Computed values

an extra Rh atom in amorphous Sc2O3 (charge +1, mean over cells) was studied in DD-PBE0 on r2SCAN geometries (remark: not checked against measurements; a learned potential made the glass; the glass settles at the lowest site, which raises the barrier), where its overall barrier to travel 10 Å from the most stable position equals 2.66 eV.
Within PBEsol on r2SCAN geometries, one extra Ni atom in a BPSG network with three B and two P to every 14 Si (defect charge 0, ensemble average over cells) (remark: not checked against measurements; the glass is a bond-switching model; an electronic state is unsure) is found to have an overall barrier to travel 10 Å from the most stable position of 1.63 eV.